DFT results

r2SCAN predicts that triclinic CaHf15O31 (P1) has an average Bader charge of Ca of 1.58 e, an average Bader charge of Hf of 2.73 e and an average Bader charge of O of -1.37 e.